Computed values

Calculations on Sr2ScNbO6 (Amm2) (-3% biaxial strain in the (010) plane) with DFT (PBEsol) yield a maximum first-shell bond length around oxygen of 2.137 Å and a (010) out-of-plane strain of 2.269 %.

Calculations on ordered V₃Al₀.₅In₀.₅ (#200) with DFT (PBEsol) yield a theoretical E_gap of 0.00 eV.